Calculated properties

Calculations on V3W3Sb2 in R32, No. 155 with PBEsol+DMFT yield a largest long-lived d-shell local moment in the paramagnetic state of 0.198 Bohr magnetons, a highest instantaneous on-site magnetic moment of the d electrons of 1.861 Bohr magnetons and a mass enhancement factor of 1.185. Calculations on Ni2AgAl3 in P3m1, No. 156 with hybrid DFT (HSE06) yield an electronic density of states near the Fermi level (within about 0.2 eV) of 0.265 states/eV per atom. Calculations on C18H10F2N2S4 in P-1, No. 2 with rVV10 yield a formation energy of -0.1 eV atom⁻¹. With PBEsol+SOC, we obtain for CaTiH5 in Imma a theoretical E_gap of 0.0 eV. With hybrid DFT (HSE06), we obtain for MgMnPt2N in P4/mmm, No. 123 (remark: not the ground state) an electronic density of states near the Fermi level (within about 0.2 eV) of 0.195 states/eV per atom, a spin polarisation of the electronic states near the Fermi level of -17.36 % and a maximum local spin moment of 3.807 Bohr magnetons. With DFT (LDA), we obtain for ordered Mn8Si0.5Ge0.5 in C2/m, No. 12 a theoretical E_gap of 0.0 eV. Calculations on RuIrCo in P3m1, No. 156 with DFT (PBEsol) yield a formation energy of 0.0 eV atom⁻¹. Calculations on ordered Ta0.5Nb0.5W3 in Cmmm, No. 65 with DFT (LDA) (remark: doubtful: it includes the strain energy of another functional's geometry) yield a formation energy of -0.1 eV atom⁻¹. With DFT (PBEsol), we obtain for CoIn4Cu5 in P3m1, No. 156 (remark: doubtful) a spin polarisation of the electronic states near the Fermi level of -32.83 %. Calculations on FeCo2Ni in I-4m2, No. 119 with DFT (PBEsol) yield an electronic density of states near the Fermi level (within about 0.2 eV) of 0.841 states/eV per atom, a Fermi velocity averaged over the Fermi surface of 3.225 10⁵ m/s, a spin polarisation of the electronic states near the Fermi level of -55.93 %, a maximum local spin moment of 2.552 Bohr magnetons, a magnetocrystalline anisotropy energy (positive for an easy axis) of 0.035 meV/atom and an E_MCA/V (easy axis positive) of 0.531 MJ/m³. Calculations on NbPdNi2Si4 in Pm, No. 6 with DFT (PBEsol) yield a spectral reflectance at 589 nm of 50.36 %, a real part of the complex refractive index at 589 nm of 3.463, a k at 589 nm of 2.826, a real part of the complex refractive index at 193 nm of 1.975 and a k at 193 nm of 2.635. Calculations on K2Ga2IBr5 in P1, No. 1 with DFT (r2SCAN) yield a static εr of 12.